First-principles data

crystal, symmetry, system, method, remark, surface energy γ [J m⁻²]
trigonal Sr₃MgGe₅O₁₄(101̄0) surface, P321, -, r2SCAN meta-GGA, -, 1.04
Tl₂Ru₂O₇ pyrochlore(110) surface, -, -, r2SCAN meta-GGA, -, 0.98
triclinic Li₁₆Zn₈Al₁₆Se₃₉(010) surface, P1, -, r2SCAN+rVV10, perhaps lowered by a distortion, 0.71
tetragonal Ir₆BeGa₄Si(001) surface, P4mm, -, r2SCAN meta-GGA, -, 1.18
hexagonal rhodium monoboride(101̄1) surface, P6₃/mmc, -, r2SCAN meta-GGA, -, 2.03
monoclinic La₂Ti₃O₉(201̄) surface, Cm, -, r2SCAN meta-GGA, -, 1.08
LaAl2As3, Cmc21, (310) surface, r2SCAN meta-GGA, perhaps lowered by a distortion, 0.57
orthorhombic HgSiS₃(011) surface, Pnma, -, r2SCAN meta-GGA, may be polar, 0.55